Simulation summary

perovskite YGaO₃ (Pnma, no. 62) | PBEsol | theoretical band gap 3.98 eV
AuCuSn₂ (Imm2, no. 44), +2% biaxial strain in the (010) plane | rev-vdW-DF2 | theoretical band gap 0.00 eV
fluorite CdF2 (Fm-3m), at 4.5 GPa | GW (G0W0@PBE) | theoretical band gap 5.76 eV; vs experiment: CdF2 (cubic fluorite, Fm-3m) at ambient pressure: band gap 8.0 eV
rock-salt NaF (Fm-3m), at 9 GPa | PBEsol | theoretical band gap 7.05 eV; vs experiment: NaF (Fm-3m) at ambient pressure: band gap 11.5 eV (approximate)